Simulation summary

Sc2RuZn (space group Fm-3m)
functional: linear response in r2SCAN
electron-phonon coupling λ in r2SCAN: 0.27